Computed values

Pt4Ni4Ga [I4/mmm]
functional: PBEsol
transverse speed of sound in a polycrystal: 2.424 km/s
elastic Debye temperature: 345.9 K

HfTiAu2 [C2/m]
functional: MACE-MPA-0 (machine-learned potential)
transverse speed of sound in a polycrystal: 1.376 km/s
elastic Debye temperature: 175.7 K